Fr2TlYF6 [Fm-3m] / r2SCAN / per-atom electron population of the occupied Tl(6s) states: 1.9 / mean energy of the filled thallium 6s states measured from the valence band edge: -1.92 eV / per-atom electron population of the occupied Tl(6p) states: 0.5 / mean energy of the filled thallium 6p states measured from the valence band edge: -3.65 eV / per-atom electron population of the occupied Y(4d) states: 1.1 / mean energy of the filled yttrium 4d states measured from the valence band edge: -3.26 eV
Pb2FePaO8 [Cmmm] / r2SCAN / per-atom electron population of the occupied Pb(6s) states: 0.9 / mean energy of the filled lead 6s states measured from the valence band edge: -7.50 eV / per-atom electron population of the occupied Pb(6p) states: 0.9 / mean energy of the filled lead 6p states measured from the valence band edge: -3.92 eV / per-atom electron population of the occupied Fe(3d) states: 5.7 / mean energy of the filled iron 3d states measured from the valence band edge: -4.16 eV
Y2IrAs [Amm2] / r2SCAN / per-atom electron population of the occupied As(4p) states: 3.9 / As 4p-band center vs. E_F (occupied states): -3.05 eV
Hf5NiRu4 [P4/mmm] / r2SCAN / per-atom electron population of the occupied Hf(5d) states: 2.9 / Hf 5d-band center vs. E_F (occupied states): -3.04 eV / per-atom electron population of the occupied Ni(3d) states: 8.7 / Ni 3d-band center vs. E_F (occupied states): -2.69 eV / per-atom electron population of the occupied Ru(4d) states: 7.4 / Ru 4d-band center vs. E_F (occupied states): -2.95 eV